Calculated properties

* Ti2Te (I4/mmm), (101) surface, 13.0 Å film: HSE06 hybrid DFT (remark: doubtful: it includes the strain energy of another functional's geometry) E_surf 1.66 J/m²
* V2NAs(11-20) slab (#194), film thickness 6.1 Å: HSE06 hybrid DFT (remark: doubtful: it includes the strain energy of another functional's geometry) E_surf 1.48 J/m²
* YScIrZn (F-43m), (110) surface, 4.7 Å film: HSE06 hybrid DFT (remark: doubtful: it includes the strain energy of another functional's geometry) E_surf 1.08 J/m²
* CdZn4SeTe4(11-20) slab (#160), film thickness 8.6 Å: DFT-LDA (remark: doubtful: it includes the strain energy of another functional's geometry) E_surf 0.42 J/m²
* Sc4NS(010) slab (#12), film thickness 6.7 Å: HSE06 hybrid DFT (remark: doubtful: it includes the strain energy of another functional's geometry) E_surf 1.50 J/m²
* MnFeGe(010) slab (#59), film thickness 5.7 Å: SevenNet-l3i5 (machine-learned potential) E_surf 1.41 J/m²
* LaCu2GaGe(100) slab (#129), film thickness 6.3 Å: r2SCAN meta-GGA E_surf 1.37 J/m²
* CoPTe (P21/c), (100) surface, 11.5 Å film: OFR2 (remark: doubtful: it includes the strain energy of another functional's geometry) E_surf 0.49 J/m²
* Ti6AuGa5(001) slab (#71), film thickness 5.9 Å: r2SCAN+SOC (remark: doubtful: it includes the strain energy of another functional's geometry) E_surf 1.68 J/m²
* GdZnAsO(100) slab (#129), film thickness 7.9 Å: PET-OMat-S (machine-learned potential) E_surf 0.77 J/m²
* Ca2Au2AsSb(11-20) slab (#156), film thickness 9.0 Å: HSE06 hybrid DFT (remark: doubtful: it includes the strain energy of another functional's geometry) E_surf 0.54 J/m²
* IrPt3Ni3 (R-3), (10-11) surface, 11.0 Å film: DFT-LDA (remark: doubtful: it includes the strain energy of another functional's geometry) E_surf 3.06 J/m²
* In6Ga2Bi(010) slab (#12), film thickness 7.0 Å: DFT-LDA (remark: doubtful: it includes the strain energy of another functional's geometry) E_surf 0.49 J/m²
* nickel metavanadate (NiV2O6) (#15), (001)-oriented surface, film thickness 10.6 Å: PET-OMat-S (machine-learned potential) E_surf 0.75 J/m²
* Co5CuGa4 (P4/mmm), (101) surface, 11.1 Å film: HSE06 hybrid DFT (remark: doubtful: it includes the strain energy of another functional's geometry) E_surf 1.12 J/m²
* Ir2CoGe4(110) slab (#12), film thickness 9.8 Å: HISS+SOC (remark: doubtful: it includes the strain energy of another functional's geometry) E_surf 1.67 J/m²
* CdZn4O5(100) slab (#82), film thickness 3.7 Å: HSE06 hybrid DFT E_surf 1.76 J/m²
* SrHOI(11-20) slab (#186), film thickness 8.4 Å: r2SCAN meta-GGA E_surf 0.32 J/m²
* calcium nitride chloride (Ca2NCl) (#194), (11-20)-oriented surface, film thickness 5.4 Å: DFT (PBEsol) E_surf 1.03 J/m²
* Ta5Nb6Pd(001) slab (#71), film thickness 13.7 Å: MACE-MPA-0 (machine-learned potential) E_surf 2.35 J/m²
* HfRhNiZn (I-4m2), (100) surface, 10.1 Å film: DFT (PBEsol) E_surf 2.16 J/m²
* Y4ScCu5(101) slab (#123), film thickness 13.3 Å: PET-MAD-S 1.6 (machine-learned potential) E_surf 1.48 J/m²
* SrOsO3(001) slab (#12), film thickness 12.3 Å: HSE06 hybrid DFT (remark: doubtful: it includes the strain energy of another functional's geometry) E_surf 0.68 J/m²
* TiTaCu (P4/nmm), (100) surface, 6.4 Å film: EAM (force field) E_surf 1.87 J/m²
* CrB-type LaGa(100) slab (#63), film thickness 6.7 Å: MS-PBEl (remark: doubtful: it includes the strain energy of another functional's geometry) E_surf 1.03 J/m²
* RuIrCo3(010) slab (#44), film thickness 5.3 Å: HISS (remark: doubtful: it includes the strain energy of another functional's geometry) E_surf 1.38 J/m²
* PdNiSn4(010) slab (#14), film thickness 13.9 Å: r2SCAN meta-GGA E_surf 0.72 J/m²
* Fr3OI(10-10) slab (#194), film thickness 21.1 Å: r2SCAN meta-GGA E_surf 0.09 J/m²
* CoNiB(010) slab (#43), film thickness 4.6 Å: DFT-LDA (remark: doubtful: it includes the strain energy of another functional's geometry) E_surf 2.83 J/m²
* CaZnGe(11-20) slab (#194), film thickness 6.4 Å: r2SCAN+SOC (remark: doubtful: it includes the strain energy of another functional's geometry) E_surf 1.21 J/m²
* Ag2CuAl2(11-20) slab (#160), film thickness 7.1 Å: DFT (PBEsol) E_surf 1.21 J/m²
* Zr4AuIn3(110) slab (#123), film thickness 6.6 Å: r2SCAN+D3(BJ) E_surf 1.65 J/m²